Computed values

* the gas-phase dissociation CF3CH2I → CF3CHI + H, parent molecule: 1,1,1-trifluoro-2-iodoethane: B2GP-PLYP-D3(BJ)//ωB97X-D3(BJ) (remark: not checked against measurements) bond dissociation energy at 0 K 4.19 eV
* La-substituted wurtzite AlN (16.7% of all cation sites) with neighboring c-plane cation layers filled one by one, no external stress, supercell composition Al40La8N48: DFT (PBEsol) longitudinal sound speed along c at open circuit 8.28 km/s
* InGaZnO4 (amorphous, quench rate = 270 K/ps), O atom (bonded to 1 In and 3 Zn; 2.89 Å from the defect) at an O vacancy (charge 0; the missing O was bonded to 2 In and 2 Zn; nearest metals In at 1.4 Å, Zn at 2.0 Å, Zn at 2.0 Å, Zn at 3.3 Å and Ga at 3.3 Å): DFT (r2SCAN) (remark: such values missed their lab check; a learned potential made the glass; the structure isn't a minimum in HSE06; includes a lasting rearrangement of the glass) quadrupole coupling C_Q of ¹⁷O -3.94 MHz, field-gradient asymmetry η 0.73
* F-covered Al(100) at a coverage of 18.9 F atoms/nm², starting from the clean surface, in-plane supercell area: 1.27 nm2: r2SCAN+rVV10 (remark: a rebuilt layer, which a real surface needn't reach) mean Bader charge before the modification (lifted surface Al bonded to 6 F of the added atoms) 0.00 e, mean Bader charge after the modification (lifted surface Al bonded to 6 F of the added atoms) 2.65 e, mean length of the intact back bonds to Al before the modification (lifted surface Al bonded to 6 F of the added atoms) 2.820 Å, mean length of the intact back bonds to Al after the modification (lifted surface Al bonded to 6 F of the added atoms) 3.120 Å
* formation of a rearranged SbH(SiH3)⁺ ion via e⁻ + SbH2(SiH3) → SbH(SiH3)⁺ + H + 2e⁻ in the gas phase: B2GP-PLYP-D3(BJ)//ωB97X-D3(BJ) (remark: not checked against measurements) thermochemical threshold energy at 0 K 10.79 eV
* TiO2:Al (rutile, 2 Al_Ti + 1 V_O in 8 f.u.), most stable configuration found, (001)-oriented film, +1% in-plane biaxial strain, Cm symmetry: DFT (PBEsol) (remark: not checked against measurements) lowest zone-center optical phonon (23-atom cell, no LO-TO splitting) 93 cm-1, highest zone-center optical phonon (23-atom cell, no LO-TO splitting) 848 cm-1
* bare RuAl(110), Mo atom (in F5Mo; bonded to 5 F, and to Ru of the surface) of reacted MoF6 (split into F5Mo (on Al and Ru) and F (on Al and Ru)), coverage 1.00 per nm²: PBEsol ΔSCF on r2SCAN+rVV10 geometries (remark: its lab check passed, but had no case like this; its calibration, in a metal, may not carry over; other products may be lower; less sure for a transition metal in a compound) core-level Mo 3d5/2 binding energy (from the Fermi level, calibrated to one measured line) 229.92 eV
* HfPtAl (P-62c), r2SCAN-relaxed structure: DFT (r2SCAN) mean Fermi velocity 2.57 ×10⁵ m/s
* aqueous [Si(C7H4O3)(OH)3]⁻, trigonal bipyramidal, singlet, ligand bound by 1 carboxyl O and 1 phenolic O; ligand, in any protonation state: salicylate: B3LYP-D4/C-PCM with 12 explicit outer waters mean bond length from Si to the ligand's phenolic O 1.699 Å, mean bond length from Si to the ligand's carboxyl O 1.820 Å, mean bond length from Si to hydroxide 1.696 Å, number of hydrogen bonds donated to the outer waters 2, number of hydrogen bonds accepted from the outer waters 5
* gas-phase reaction ZnH(nPr) → ZnH + nPr: PBE0-D3(BJ) Zn-C distance to the leaving ligand in the reactant 1.942 Å, total Wiberg-Mayer bond order to the leaving ligand 0.51, relaxed force constant of the bond that breaks 217 N/m, Bader charge on the leaving ligand in the reactant -0.39 e, electronic dissociation energy to unrelaxed fragments 325 kJ/mol
* antipolar orthorhombic (Pbca) HfO2 with Ti on 18.8% of the cation sites, stress-free, one quasi-random Hf26Ti6O64 cell: r2SCAN+rVV10 mean Bader charge of Ti 2.36 e, mean Bader charge of Hf 2.73 e, mean Bader charge of O -1.33 e
* 4H-carborundum, (N_C + O_C) complex, 4H, charge state 0, S = 1/2, hexagonal and quasi-cubic C sites, approximately Cs symmetry: hybrid DFT (HSE06) (remark: this charge is never the stable one) net spin on all the C atoms 0.16 electrons, net spin on all the N atoms 0.08 electrons, net spin on all the O atoms 0.09 electrons, net spin on all the Si atoms 0.67 electrons